DFT results

gas-phase protolysis Ti(N(CH3)2)2Cl2 + HI → Ti(N(CH3)2)2ClI + HCl
functional: ωB97X-D3(BJ)
Ti-I distance (new bond in the first product): 2.59 Å
Ti-I Mayer bond order (new bond in the first product): 1.04
Hirshfeld charge on the Ti in the first product: 0.40 e
H-Cl distance (new bond in the second product): 1.28 Å
H-Cl Mayer bond order (new bond in the second product): 0.99

the gas-phase ligand exchange Ti(CH3)Cl3 + AlI3 → Ti(CH3)Cl2I + AlClI2
functional: ωB97X-D3(BJ)
Ti-I distance (new bond in the first product): 2.52 Å
Ti-I Mayer bond order (new bond in the first product): 1.22
Hirshfeld charge on the Ti in the first product: 0.39 e

reactant complex (RC) for the ligand-exchange reaction Ti(CH3)2I2 + Al(CH3)3 → Ti(CH3)3I + Al(CH3)2I in the gas phase, S = 0
functional: ωB97X-D3(BJ)
Ti-I distance (bond that the reaction breaks): 2.58 Å
Ti-I Mayer bond order (bond that the reaction breaks): 1.00
Al-C distance (bond that the reaction breaks): 1.97 Å
Al-C Mayer bond order (bond that the reaction breaks): 1.04
Ti-C distance (bond that the reaction forms): 4.04 Å
Ti-C Mayer bond order (bond that the reaction forms): 0.02

gas-phase protolysis Ti(N(CH3)2)2Cl2 + HI → Ti(N(CH3)2)Cl2I + HN(CH3)2
functional: ωB97X-D3(BJ)
Ti-I distance (new bond in the first product): 2.55 Å
Ti-I Mayer bond order (new bond in the first product): 1.14
Hirshfeld charge on the Ti in the first product: 0.38 e
H-N distance (new bond in the second product): 1.01 Å
H-N Mayer bond order (new bond in the second product): 0.98